Calculations on Sc4Ni4Ge7 [I4/mmm, tetragonal] with r2SCAN yield a theoretical density of 6.69 g cm⁻³, an energy relative to the most stable decomposition products of 27 meV/atom, an E_coh of 4.78 eV atom⁻¹ and a density of states at the Fermi level of 0.40 per eV per atom.
With r2SCAN+D4, we obtain for paraelectric SbSI [Pnma, orthorhombic] a theoretical density of 5.07 g cm⁻³ and an energy relative to the most stable decomposition products of -33 meV/atom. Experiment gives it a density of 5.33 g/cm³ (308 K, X-ray).
With r2SCAN, we obtain for ZnIn5 [I4/mcm] a theoretical density of 7.13 g cm⁻³, an E_coh of 2.22 eV atom⁻¹ and a density of states at the Fermi level of 0.40 per eV per atom.
Calculations on GaMoO3 [C2/c, monoclinic] with r2SCAN+U yield a theoretical density of 5.46 g cm⁻³ and an energy relative to the most stable decomposition products of 92 meV/atom.
With r2SCAN, we obtain for wurtzite-stannite Cu2HgSiS4 a theoretical density of 5.24 g cm⁻³, an energy relative to the most stable decomposition products of -1 meV/atom and an E_coh of 3.58 eV atom⁻¹. When it is measured, the density is 5.218 g/cm³ (wurtz-stannite, 300 K, X-ray).
Calculations on Ca3Ti2O7 [Cmc2_1, orthorhombic] with r2SCAN+rVV10 yield a theoretical density of 3.85 g cm⁻³, an energy relative to the most stable decomposition products of 12 meV/atom and an E_coh of 6.49 eV atom⁻¹. In the lab, it shows a density of 3.75 g/cm³ (annealed at 1200 C).
Calculations on NaMg9Al3 [C2/m, monoclinic] with r2SCAN yield a theoretical density of 1.86 g cm⁻³, an energy relative to the most stable decomposition products of 43 meV/atom, an E_coh of 2.07 eV atom⁻¹ and a density of states at the Fermi level of 0.36 per eV per atom.
Calculations on ordered BaSe0.75S0.25 [I4/mmm, tetragonal] with r2SCAN+rVV10 yield a theoretical density of 4.82 g cm⁻³, an energy relative to the most stable decomposition products of 6 meV/atom and an E_coh of 4.91 eV atom⁻¹.
Calculations on MgAg3Sn [P2_1/m, monoclinic] with r2SCAN yield a theoretical density of 8.23 g cm⁻³, an energy relative to the most stable decomposition products of 25 meV/atom, an E_coh of 2.79 eV atom⁻¹ and a density of states at the Fermi level of 0.27 per eV per atom.
Calculations on Ag2ZnSiTe4 [I-4] with r2SCAN yield a theoretical density of 5.70 g cm⁻³, an energy relative to the most stable decomposition products of -7 meV/atom and an E_coh of 2.85 eV atom⁻¹.
With r2SCAN, we obtain for 2H-Ag a theoretical density of 10.33 g cm⁻³, an energy relative to the most stable decomposition products of 6 meV/atom, an E_coh of 2.86 eV atom⁻¹ and a density of states at the Fermi level of 0.27 per eV per atom. Measurements on Ag (Fm-3m) find a cohesive energy of 2.95 eV per atom (0 K). Measurements on Ag (phase not stated) find a density of 10.5 g/cm³ (293 K, cubic).
Calculations on Rb2AuI4 [P4/mmm, tetragonal] with r2SCAN yield a theoretical density of 4.44 g cm⁻³, an energy relative to the most stable decomposition products of 43 meV/atom and an E_coh of 2.43 eV atom⁻¹.
With r2SCAN+rVV10, we obtain for RuC4O4 [Ibam] a theoretical density of 2.61 g cm⁻³, an energy relative to the most stable decomposition products of 230 meV/atom and an E_coh of 6.13 eV atom⁻¹.
Calculations on Pr2Ti2O7 [Fd-3m, cubic] with r2SCAN yield a theoretical density of 5.81 g cm⁻³ and an energy relative to the most stable decomposition products of 58 meV/atom.
With r2SCAN+rVV10, we obtain for CdInSbS [R3m] a theoretical density of 5.28 g cm⁻³, an energy relative to the most stable decomposition products of 70 meV/atom, an E_coh of 2.89 eV atom⁻¹ and a density of states at the Fermi level of 0.01 per eV per atom.
With r2SCAN+rVV10, we obtain for Sr2In2SnS7 [P21/m] a theoretical density of 4.47 g cm⁻³, an energy relative to the most stable decomposition products of 36 meV/atom and an E_coh of 4.13 eV atom⁻¹.